First-principles data

With r²SCAN+rVV10 with HSE06 band edges, we obtain for a gallium-on-silver antisite defect (Ga(Ag)) in silver gallium telluride (AgGaTe2) in I-42d (remark: further charges may be stable) a zero phonon line (electron capture at charge +1) of 0.64 eV and a relaxation energy (electron capture at charge +1) of 0.55 eV.